First-principles data

Rb3KAu6S5 (space group P31m); r2SCAN+rVV10; K quadrupolar coupling magnitude: 2.06 MHz; highest K NQR frequency: 1.03 MHz
Ra2PdH6 (space group Cmce); hybrid DFT (HSE06); calculated lowest direct bandgap: 2.88 eV; calculated band gap with SOC: 2.84 eV; calculated minimum direct band gap with spin-orbit coupling: 2.86 eV
KLiNp2Br8 (space group P-1); r2SCAN+U; calculated bandgap: 2.58 eV
La2Ag2Ga (space group C2/m); DFT (r2SCAN); number of 4s electrons per gallium atom in filled states: 1.3; Ga 4s-band center vs. EF (occupied states): -6.18 eV; number of 4p electrons per gallium atom in filled states: 2.4; Ga 4p-band center vs. EF (occupied states): -1.71 eV
Mg9InSn2 (space group P4/mmm); DFT (r2SCAN); G-modulus: 26.5 GPa; modulus of elasticity: 66.9 GPa; Poisson's ratio: 0.26; mass per unit volume: 3.57 g/cm³; bulk modulus (K): 47.1 GPa; universal elastic anisotropy index: 0.07
La2AlGe (space group P21/m); DFT (r2SCAN); magnetic moment per atom: 0.00 μ_B/atom
ScNi9Sn2 (space group P4/mmm); DFT (r2SCAN); number of 5p electrons per tin atom in filled states: 3.0; Sn 5p-band center vs. EF (occupied states): -4.60 eV
Fe4Ni3 (space group I4/mmm); DFT (r2SCAN); density of states at the Fermi energy: 0.94 per eV per atom
HoRh3Si2 (space group P6/mmm); DFT (r2SCAN); average volume of holmium atoms by Bader partitioning: 15.9 Å3; average volume of rhodium atoms by Bader partitioning: 18.5 Å3; average volume of silicon atoms by Bader partitioning: 11.5 Å3
UPtGa (space group P-62m); DFT (r2SCAN); E_form: -0.85 eV atom⁻¹
Zn2TiO4 (space group Fd-3m); DFT (r2SCAN); n-type DOS effective mass: 17 m_0; NC (300 K): 1.8e+21 cm^-3; splitting between the lowest and second-lowest conduction bands: 0.00 eV; hole mass: 1.8 m_0; valence band DOS mass: 3.5 m_0; valence-band effective DOS at 300 K: 1.6e+20 cm^-3
Co2Sn13 (space group P-1); DFT (r2SCAN); electric field gradient Vzz at Co: -0.39 ×10²¹ V/m²; Co quadrupolar asymmetry parameter ηQ: 0.59; Co quadrupolar coupling magnitude: 3.95 MHz; highest Co NQR frequency: 0.816 MHz
KRuH2Cl8 (space group P-1); r2SCAN+rVV10; n-type DOS effective mass: 14 m_0; NC (300 K): 1.3e+21 cm^-3; spacing of the two lowest conduction bands in the spin channel of the CBM: 0.01 eV; hole mass: 7.4 m_0; valence band DOS mass: 10 m_0; valence-band effective DOS at 300 K: 8.4e+20 cm^-3
SrMg9Pd3 (space group C2/m); DFT (r2SCAN); average volume per atom: 20.8 Å³/atom
VIr2Pd (space group Ama2); DFT (r2SCAN); G-modulus: 138 GPa; modulus of elasticity: 359 GPa; Poisson's ratio: 0.30; mass per unit volume: 16.2 g/cm³; bulk modulus (K): 298 GPa; universal elastic anisotropy index: 0.18
VO(H2PO4)2 (space group P4/ncc); r2SCAN+U; average net Bader charge per V atom: 2.21 e; average net Bader charge per H atom: 0.66 e; average net Bader charge per P atom: 3.90 e; average net Bader charge per O atom: -1.41 e